Calculated properties

Q: What does DFT (LDA) give for a two-dimensional (2D) nanosheet of ordered W0.5Mo0.5S1.5Se0.5 (uniaxial strain of -0.8% in the sheet plane, transverse to the shortest primitive vector)?
A: The electron band mass is 0.41 m0.

Task: estimate the r²SCAN+D3(BJ) result for AlN (F-43m, cubic) (at the lattice parameters of GaN).
Answer: electron band mass 0.38 m0

Task: estimate the DFT-PBEsol result for V6Na3N11 (P4bm, tetragonal) (+1.2% (100) biaxial strain).
Answer: electron band mass 1.45 m0

Task: estimate the PBE+D3 result for ilmenite NaBiO3 (R-3) (+1.8% shear strain between [11-20] and [1-100]).
Answer: electron band mass 0.35 m0

Task: estimate the PBEsol+D3(BJ) result for ordered Cd0.25Mg0.5Zn0.25S0.75Se0.25 (Cm, monoclinic) (-2.4% (001) biaxial strain).
Answer: electron band mass 0.20 m0

Task: estimate the GLLB-SC result for ordered Ge1.5Si1.5N4 (Cc, monoclinic) ((001)-plane biaxial strain: +3%, cell clamped out of plane).
Answer: electron band mass 0.34 m0

Q: What does revPBE give for BaPS3 (P21/c, monoclinic)?
A: The electron band mass is 1.23 m0.

Q: What does WC give for TaNbO5 (I4mm) (at 4 GPa)?
A: The electron band mass is 0.37 m0.

Task: estimate the DFT-PBE result for θ-Al2O3 (C2/m, monoclinic) (+4.5% (001) biaxial strain).
Answer: electron band mass 0.34 m0

Q: What does GFN1-xTB (tight binding) give for ordered W0.5Mo0.5S0.5Se1.5 (Cm, monoclinic) (remark: doubtful)?
A: The electron band mass is 0.83 m0.

Q: What does DFT-PBEsol give for Al2YLaO6 (P-3m1, trigonal)?
A: The electron band mass is 0.39 m0.

Task: estimate the DFT-PBEsol result for ordered Sn0.5Si0.5O2 (Cmmm, orthorhombic) ((001)-plane biaxial strain: +2%, cell clamped out of plane).
Answer: electron band mass 0.25 m0

Task: estimate the PBE+D3(BJ) result for SnCdO2 (P4/nmm, tetragonal) (at the lattice parameters of MgSnO2) (remark: doubtful).
Answer: electron band mass 0.45 m0

Q: What does BLYP give for karrooite (Ti2MgO5) (under 5 GPa pressure) (remark: doubtful)?
A: The electron band mass is 1.75 m0.

Task: estimate the LAK result for ordered Ga0.8Al0.2P (R3m, rhombohedral) ([11-20]–[1-100] shear strain: +4.5%).
Answer: electron band mass 0.41 m0

Task: estimate the PBE+D3 result for cubic ZnKF3 (-1% uniaxial deformation along [001]).
Answer: electron band mass 0.81 m0

Task: estimate the rVV10 result for ZnMnCl2Br2 (C2/m, monoclinic) (remark: doubtful).
Answer: electron band mass 1.14 m0

Q: What does DFT-PBEsol give for Ba2SrF6 (P-3m1, trigonal) ([0001]–[11-20] shear strain: +3.38%)?
A: The electron band mass is 0.49 m0.

Task: estimate the revPBE result for ordered Hf0.75Zr0.25O2 (P-4m2, tetragonal).
Answer: electron band mass 1.04 m0

Task: estimate the DFT (LDA) result for ordered GeS0.25Se0.5Te0.25 (Pm, monoclinic) (remark: doubtful).
Answer: electron band mass 0.24 m0

Q: What does PBE+rVV10L give for Ti2AlCuO6 (R3, rhombohedral) (remark: doubtful)?
A: The electron band mass is 3.22 m0.

Q: What does rev-vdW-DF2 give for PtHfS4 (P2/m, monoclinic)?
A: The electron band mass is 0.42 m0.

Q: What does DFT-PBEsol give for ScLuSi2O7 (C2, monoclinic) ([010]–[001] shear strain: +1.8%)?
A: The electron band mass is 2.04 m0.

Q: What does DFT-PBE give for Pt2SnTiS8 (C2/m, monoclinic)?
A: The electron band mass is 0.41 m0.

Q: What does PBE+D3 give for ordered Mg0.5Zn0.5SnO3 (R3, rhombohedral) (+2.4% (0001) biaxial strain)?
A: The electron band mass is 0.20 m0.

Q: What does DFT-PBE give for α-quartz SiO2 (P3221, trigonal) (under 4.5 GPa pressure)?
A: The electron band mass is 0.48 m0.
Experimentally, SiO2 (amorphous) has an electron mass of 0.5 m_e (film, tunnelling effective mass, thermally grown thin oxide, Fowler-Nordheim tunnelling).

Q: What does r²SCAN+D4 give for ordered BiSbSe1.5Te1.5 (Cm, monoclinic)?
A: The electron band mass is 0.15 m0.

Task: estimate the GLLB-SC result for Ga3PAs2 (P3m1, trigonal) (under 2 GPa pressure).
Answer: electron band mass 0.18 m0

Q: What does DFT-PBE give for Pb2Zn5S6Se (R3m)?
A: The electron band mass is 0.97 m0.

Task: estimate the vdW-DF-cx result for vacancy-ordered double perovskite SnCs2Cl6 (-1.2% (001) biaxial strain).
Answer: electron band mass 0.52 m0

Q: What does revPBE give for gamma-Si3N4 (under 8 GPa pressure)?
A: The electron band mass is 0.38 m0.
In the lab, Si3N4 (amorphous) shows an electron mass of 0.5 m_e (film, approximate value).

Task: estimate the DFT-PBE result for ordered BeZnS1.5Se0.5 (P3m1, trigonal).
Answer: electron band mass 0.24 m0